Sc3Zr3FeBi2 in P-62m, No. 189 by r2SCAN => log moment slope with log volume 1.02, hydrostatic bulk modulus 75.2 GPa
TiVGe in I4/mmm, No. 139 by r2SCAN => log moment slope with log volume 8.05, hydrostatic bulk modulus 143 GPa
Y3Ge2 in P4/mbm, No. 127 by r2SCAN => log moment slope with log volume 0.03, hydrostatic bulk modulus 75.6 GPa
CaNi2Pt3 in P6/mmm, No. 191 by r2SCAN => log moment slope with log volume 5.69, hydrostatic bulk modulus 163 GPa
La5Ge2Sb2 in Cmce, No. 64 by r2SCAN+rVV10 => log moment slope with log volume -5.87, hydrostatic bulk modulus 43.0 GPa
FeB-type MnB in Pnma, No. 62 by r2SCAN => log moment slope with log volume 0.85, hydrostatic bulk modulus 268 GPa
Fe5GaAl2 in I4/mmm by r2SCAN => log moment slope with log volume 0.89, hydrostatic bulk modulus 113 GPa
Sc2MgIn in Fm-3m, No. 225 by r2SCAN => log moment slope with log volume 2.02, hydrostatic bulk modulus 64.0 GPa